With DD-PBE0 on HSE06 geometries, we obtain for a Pd-for-Si substitution in 4H-carborundum in P63mc (4H polytype, charge 0, spin 1, on the hexagonal site of Si, about Cs symmetry, nucleus: C with 3 Si at 1.84 to 1.85 Å and 1 Pd at 2.10 Å, 2.1 Å from the atom with the most spin) (remark: the ground state is unsure) an isotropic HFCC for ¹³C of 26.5 MHz, a dipolar ¹³C hyperfine coupling constant T (A∥ = a_iso + 2T) of 13.6 MHz and a net spin within the atom's Voronoi cell of 0.314 electrons.